DFT results

TM predicts that orthorhombic CdSnAsSb (I2₁2₁2₁) (remark: doubtful: it includes the strain energy of another functional's geometry) has an enthalpy of formation of 0.0 eV per atom.

DFT-PBEsol predicts that the (100) surface of tetragonal plutonium(III) oxybromide (P4/nmm) (film 8.1 angstroms in thickness) has an E_surf of 0.7 J m⁻².

DFT-r2SCAN gives the (100) surface of tetragonal TiVW (P4/nmm) (film 7.7 angstroms in thickness) a work function of 3.7 eV.

vdW-DF-cx predicts that neutral carbon in an interstitial position in tetragonal HfZrZn₂ (P4/mmm) (supercell size: 32 atoms) has a computed E_gap (HOMO-LUMO) of 0.000 eV.